Calculated properties

When substitutional Li in copper (Cu) (sublattice concentration 1/27) is calculated with PET-MAD-S 1.6 (machine-learned potential), the substitution energy is -0.2 eV.